Ga4Te2SeS (P3m1), neutral interstitial hydrogen (H_i), calculated in a cell of 32 atoms by PBE+D3(BJ) → calculated maximum gap around the Fermi energy 0.456 eV, calculated HOMO-LUMO energy gap ΔEHL 0.000 eV
CdHgZn2S4 (P3m1) by HSEsol → calculated maximum gap around the Fermi energy 1.671 eV, calculated HOMO-LUMO energy gap ΔEHL 1.671 eV
In2GaPAs2 (P3m1), neutral As-on-P antisite, 24-atom cell by HSE06+D3(BJ) → calculated maximum gap around the Fermi energy 0.538 eV, calculated HOMO-LUMO energy gap ΔEHL 0.538 eV
zinc-blende AlAs, aluminum-site zinc (Zn_Al), with 6.25% zinc by PBE → calculated maximum gap around the Fermi energy 1.460 eV, calculated HOMO-LUMO energy gap ΔEHL 0.000 eV [measured: undoped AlAs (zincblende, F-43m): band gap = 2.15 eV (300 K, indirect)]
LiGaS2 (Pna21), neutral antisite lithium on the sulfur sublattice (Li_S) (site 1 of 2), calculated in a cell of 32 atoms by HSE06@PBE → calculated maximum gap around the Fermi energy 1.596 eV, calculated HOMO-LUMO energy gap ΔEHL 0.702 eV, net μ_spin per cell 1 μB, maximum site-projected spin moment 0.145 μB [measured: undoped LiGaS2 (Pna21): band gap = 4.15 eV]
HfTi3O8 (Cm), Nb substituting for Ti (11-fold site), 11.1% Nb by PBEsol (remark: doubtful: the moment doesn't fit the electron count, so bands are partly filled on this k-mesh) → calculated maximum gap around the Fermi energy 2.908 eV, calculated HOMO-LUMO energy gap ΔEHL 0.000 eV
LiMnF3 (P6322), neutral interstitial copper (Cu_i), calculated in a cell of 30 atoms by SCAN (remark: not the ground state) → calculated maximum gap around the Fermi energy 1.407 eV, calculated HOMO-LUMO energy gap ΔEHL 0.105 eV
beta-SiC, carbon-site phosphorus (P_C), site fraction 1/16 by HSE06 → calculated maximum gap around the Fermi energy 1.464 eV, calculated HOMO-LUMO energy gap ΔEHL 0.000 eV [measured: undoped SiC (3C, F-43m): band gap = 2.23 eV (298 K, indirect)]
zinc-blende BeSe (F-43m) by PBEsol → calculated maximum gap around the Fermi energy 2.458 eV, calculated HOMO-LUMO energy gap ΔEHL 2.458 eV [measured: band gap = 4.2 eV]
LiPSe2 (Cc), under +2.4% of biaxial strain in the (100) plane (on the ordered crystal's own axes) by HSE03 → calculated maximum gap around the Fermi energy 1.619 eV, calculated HOMO-LUMO energy gap ΔEHL 1.619 eV
rutile MnF2 (P42/mnm), manganese-site bismuth (Bi_Mn), site fraction 1/8 by PBEsol+U → calculated maximum gap around the Fermi energy 2.515 eV, calculated HOMO-LUMO energy gap ΔEHL 0.369 eV [measured: undoped MnF2 (rutile, P42/mnm): band gap = 9.0 eV]
YScInN3 (P3m1) by LDA → calculated maximum gap around the Fermi energy 1.063 eV, calculated HOMO-LUMO energy gap ΔEHL 1.063 eV